Crystal; Space group; System; Functional; Remark; Result
gallium antimonide (GaSb); F-43m, No. 216; "30° Shockley partial dislocation, Burgers vector 1/6⟨112⟩, line along ⟨110⟩, glide plane (111), core structure: Ga core: glide set, with its core atoms paired along the line; Sb core: glide set, unreconstructed, dipole array with cores 21 Å apart"; r2SCAN; "not checked against measurements; the cell has little or no gap, so it may not be converged"; "length of the most compressed Ga-Sb bond, Sb core 2.60 angstrom; maximum Ga–Sb bond length at the Sb core 2.75 angstrom"
pristine molybdenum (110) substrate; -; "C atom (bonded to H and 2 C; one of 2 alike) of intact adsorbed RuCp2, coverage 0.89 per nm²"; r2SCAN ΔSCF on r2SCAN+rVV10 geometries; "its lab check passed, but had no case like this; partly dissociated, with a bond stretched by over 18%"; C 1s core-level binding energy relative to EF (calibrated against one experimental peak) 283.93 eV
anti-aligned PtSe2-on-ZrS2 bilayer in the AbC AcB registry; -; sites lettered from the bottom, anions in capitals, strained to a common lattice; optB86b-vdW; not checked against measurements; "electrostatic potential offset between vacuum plateaus (top minus bottom) 33.2 mV; rigid-layer shear mode frequency 16.6 cm^-1; out-of-plane rigid-layer mode frequency 34.2 cm^-1"
one Fe atom on suspended single-layer 1T-TiS2 with a closest-spaced pair of V_S, one per face; -; -; RPBE on r2SCAN+rVV10 geometries; "not checked against measurements; the empty opening is metastable; a trap on the path costs more to leave"; penetration barrier through the sheet from the landing site 1.23 eV
amorphous In-Zn-O with In:Zn = 1:3; -; nearest metal to an H on metal at an O vacancy holding two H (charge 0); LAK ΔSCF on r2SCAN geometries; "not checked against measurements; a learned potential made the glass; some sites include a lasting rearrangement of the glass"; "mean shift in Zn 2p core-electron binding energy (ΔCEBE) across 7 sites where the atom is zinc, measured from that element's average in the defect-free film 0.17 eV; minimum Zn 2p core-level shift (CLS) across 7 Zn sites, referenced to the mean Zn binding energy in the defect-free film -0.03 eV; maximum ΔEB(Zn 2p) over 7 Zn-occupied sites, referenced to the mean for Zn in the defect-free film 0.35 eV; dispersion (1 s.d.) of zinc 2p core-level shifts among the 7 such sites occupied by zinc 0.14 eV"
Ge–Si bond oxidation by peracetic acid in water (Ge(SiH3)F2–SiH3 cluster model of SiGe); -; 3 further explicit waters, etchant at 1 mol/L, multistep oxidation; ωB97M-V/SMD//B3LYP-D4; "this method missed its lab check; no saddle was found, so a constrained structure stands in for it"; second-step (Ge–Si bond scission) transition-state electronic energy relative to the reactants at infinite separation -2.8 kJ mol⁻¹
the reaction Ru(chd)(CO)3* → Ru(cyclo[CH2CHCHCHCHCH])(CO)3* + H* on Al-terminated RuAl(100); -; chd: 1,3-cyclohexadiene; optB88-vdW//rev-vdW-DF2; "the same calculation in rev-vdW-DF2 missed its lab check; the barrier may be too low, as DFT didn't follow the whole path"; ETS relative to the gas-phase reactant -0.70 eV
Cu3SbSe4; I-42m; r2SCAN structure; r2SCAN; -; vF (Fermi-surface average) 3.56 ×10⁵ m/s
fragmentation of gas-phase B2(OH)4⁺ to OH⁺ and neutral HOBB(OH)2; -; parent molecule: tetrahydroxydiboron; ωB97M-V//ωB97X-D3(BJ); "not checked against measurements; the ion is at best metastable"; fragmentation energy at 0 K 9.79 eV
methylated silica glass (SiCOH) with three Si atoms for every two methyl groups (simulation cell Si27C18O45H54); -; one CO molecule, at one cell's bottleneck, centred 1.86 Å from the nearest atom of the undisturbed glass, closest contact C to H 2.44 Å; PBE0-D3(BJ) on r2SCAN+rVV10 geometries; "not checked against measurements; the glass is a bond-switching model"; "energy barrier for permeation from the gas phase to the highest saddle point on the most favourable path through the glass 0.15 eV; bottleneck energy of the easiest diffusion path through the glass, relative to the most stable site 0.40 eV"
gas-phase reaction Si(nPr)(OMe)3 + H2O → Si(OH)(OMe)3 + C3H8; -; -; r2SCAN-D4//PBE0-D3(BJ); -; enthalpy change of the reaction at 298 K -115.4 kJ mol⁻¹
OH-terminated α-cristobalite SiO2(101) (4.9 single silanols/nm²); -; etch step (*O)3Si(OH) + H2O(g) → (*O)2Si(OH)2 + *OH (H2O breaking the Si-O back bond), 1.63 nm² cell; transition-state theory on HSE06-D3(BJ)//r2SCAN+rVV10; r2SCAN+rVV10 missed its lab check on barriers; "log10 of the reaction rate per free site (s⁻¹) from the gas at 1 Torr and 25 °C -15.9; log10 of the reaction rate per free site (s⁻¹) from the gas at 1 Torr and 250 °C -8.4; log10 of the reaction rate per free site (s⁻¹) from the gas at 1 Torr and 600 °C -4.4; log10 of the kinetic constant in s⁻¹ for the adsorbed molecule passing over the barrier at 25 °C -15.8; log10 of the kinetic constant in s⁻¹ for the adsorbed molecule passing over the barrier at 250 °C -3.8; log10 of the kinetic constant in s⁻¹ for the adsorbed molecule passing over the barrier at 600 °C 2.6"
Cu; Fm-3m; Al-S pair (Al on Cu's site and S on Cu's site), 108-site supercell; PBEsol on rescaled r2SCAN geometries; the same calculation in r2SCAN missed its lab check on indium's pairs in Cu and Ag; binding energy of the lowest-energy configuration found (positive = attractive) 0.015 eV
gaseous TaBr2; -; name: tantalum dibromide; ωB97M-V without VV10//ωB97X-D3(BJ); a ground state's spin is unsure; permanent dipole moment 0.00 D
monoclinic hafnium oxide; -; Fe in an interstitial position, charge 0, spin 1, about C1 symmetry, nucleus: Fe with 3 O at 1.96 to 2.04 Å and 4 Hf at 2.55 to 2.75 Å, part of the defect and with the most spin; r2SCAN on HSE06 geometries; "transition-metal guests' couplings missed their lab check; the orbital term is left out, and may be large"; "A_iso(⁵⁷Fe) -26.0 MHz; iron-57 axial hyperfine constant (A∥ − A_iso)/2 -6.46 MHz"
pristine cobalt (0001) substrate; -; "C atom (in C7H10Pt; bonded to 3 H and C) of reacted Pt(MeCp)Me3 (split into C7H10Pt (on Co) and 2 × CH3 (on Co)), coverage 1.19 per nm²"; RPBE ΔSCF on r2SCAN+rVV10 geometries; "not checked against measurements; other products may be lower; the hole is probably overscreened in this small cell; a charge-transfer final state, so the main line may lie higher"; core-level C 1s binding-energy shift (relative to C bonded to 3 H and C in gaseous Pt(MeCp)Me3, after adding the adsorbate-free surface's work function) -0.69 eV